When the initial uptake of methoxo(methyl)bis(methylcyclopentadienyl)hafnium after the inhibitor acetic acid (100 Pa; a layer with a one-molecule gap in each cell wherever it stays) on clean W(110) surface versus an a-SiO2 surface with 4.1 OH groups per nm² (under 10 Pa of precursor) is calculated with transition-state theory on r2SCAN+rVV10 (no better than guessing on published processes) (remark: this method missed its lab check on sticking probabilities; first steps on ideal surfaces, not a film's selectivity; one patch of a glass that a learned potential made; the reference surface relaxed to a lower form; the slab has a lower form; this approach missed its lab check on selectivity; uptake on W(110) is rough), the log10 uptake rate on W(110) minus log10 uptake rate on SiO2 at 150 °C is -21.8 and the log10 uptake rate on W(110) minus log10 uptake rate on SiO2 at 250 °C is -18.1.